Simulation summary

Compound; Space group; System; Method; DOS within ~0.4 eV of EF [states/eV per atom]; Spin polarization near EF [%]; Total magnetic moment per cell [Bohr magnetons]; Maximum site-projected spin moment [Bohr magnetons]
RhPdGa; I4mm; cobalt at the palladium position (Co_Pd), 1 in 9; r2SCAN+rVV10; 0.608; -7.64; 2.249; 1.973